Calculated properties

[r2SCAN] SrLuPd2Ag (space group Pmmn), (001) surface: surface energy = 0.69 J/m2
[r2SCAN] LaLuO3 (lanthanum lutetium oxide) (space group R3c, No. 161), (01-12) surface: surface energy = 1.15 J/m2
[r2SCAN] CaAcSi2 (calcium actinium silicide) (space group Pmmn, No. 59), (001) surface: surface energy = 0.59 J/m2
[r2SCAN] Tl2Ta2O7 (thallium tantalum oxide) (space group Fd-3m, No. 227), (111) surface: surface energy = 1.02 J/m2
[r2SCAN] DyNiGe2 (space group Cmcm), (110) surface, no spin: surface energy = 1.20 J/m2
[r2SCAN+rVV10] scotlandite (PbSO3), (110) surface: surface energy = 0.42 J/m2
[PBE] Li2Ba2Ge3 (lithium barium germanide) (space group Cmcm, No. 63), (111) surface: surface energy = 0.60 J/m2
[r2SCAN] SrNiC2 (strontium nickel carbide) (space group Amm2, No. 38), (111) surface, nonmagnetic calculation (remark: may be polar): surface energy = 1.11 J/m2
[r2SCAN] CaY2Cu3Si3 (calcium yttrium copper silicide) (space group P-6m2, No. 187), (0001) surface: surface energy = 1.18 J/m2
[r2SCAN] Ca3Cu2Si2 (calcium copper silicide) (space group Imm2, No. 44), (001) surface: surface energy = 0.54 J/m2
[PBE] Ca-Sc-Ga compound CaScGa2 (space group Pmmn, No. 59), (001) surface: surface energy = 0.45 J/m2
[r2SCAN] rock-salt PbTe, (210) surface: surface energy = 0.29 J/m2
[r2SCAN] N1 O1 Y2 (space group P4/mmm, No. 123), (111) surface: surface energy = 1.52 J/m2
[r2SCAN] La-Mg-Sn compound LaMgSn (space group Pnma, No. 62), (102) surface: surface energy = 0.85 J/m2
[r2SCAN] SmMg2Si2 (samarium magnesium silicide) (space group P4/mmm, No. 123), (001) surface: surface energy = 1.15 J/m2
[r2SCAN+rVV10] Co1 S1 Sb1 (space group P21/c, No. 14), (001) surface, nonmagnetic calculation: surface energy = 0.94 J/m2
[PBE] Pd-Cu compound Pd2Cu5 (space group P6/mmm, No. 191), (0001) surface: surface energy = 1.32 J/m2
[r2SCAN+rVV10] NaIn2Cl3 (sodium indium chloride) (space group Cmmm, No. 65), (010) surface: surface energy = 0.19 J/m2
[r2SCAN+rVV10] α-cristobalite SiO2 (space group P41212), (111) surface: surface energy = 2.06 J/m2 [experimental value: SiO2 (amorphous): mean surface energy 0.26 J/m² (296 K, total surface energy (enthalpy), heat of solution)]
[PBE] ThRuB2 (thorium ruthenium boride) (space group Pnma, No. 62), (111) surface: surface energy = 1.89 J/m2
[PBE] KCu4S3 (space group P4/mmm), (101) surface: surface energy = 0.23 J/m2
[r2SCAN] TmAuSi (thulium gold silicide) (space group P-6m2, No. 187), (10-12) surface: surface energy = 1.23 J/m2
[r2SCAN] CaThSc2Si2 (calcium thorium scandium silicide) (space group P4/nmm, No. 129), (001) surface: surface energy = 0.54 J/m2
[r2SCAN+rVV10] Cs3YAs2 (cesium yttrium arsenide) (space group Ibam, No. 72), (110) surface: surface energy = 0.31 J/m2
[r2SCAN] Ti2HgN (titanium mercury nitride) (space group P63/mmc, No. 194), (10-11) surface: surface energy = 1.82 J/m2
[r2SCAN+rVV10] LaAuSb (space group P63/mmc), (0001) surface: surface energy = 1.28 J/m2
[PBE] CsPt2Ge2 (cesium platinum germanide) (space group Fmmm, No. 69), (001) surface, same orientation, cut at a different position: surface energy = 0.43 J/m2
[r2SCAN] Ca-Ni-In compound Ca3Ni7In2 (space group R3m, No. 160), (01-12) surface, nonmagnetic calculation: surface energy = 1.17 J/m2
[r2SCAN] AcRhAlSi2 (actinium rhodium aluminum silicide) (space group I4mm, No. 107), (101) surface: surface energy = 1.42 J/m2
[r2SCAN] B12 Ni3 S8 (space group R-3m, No. 166), (02-21) surface, nonmagnetic calculation: surface energy = 1.20 J/m2
[r2SCAN] Sc-Be compound ScBe5 (space group P6/mmm, No. 191), (20-21) surface: surface energy = 2.50 J/m2
[r2SCAN+rVV10] Na3RhF6 (sodium rhodium fluoride) (space group P21/c, No. 14), (10-1) surface: surface energy = 0.64 J/m2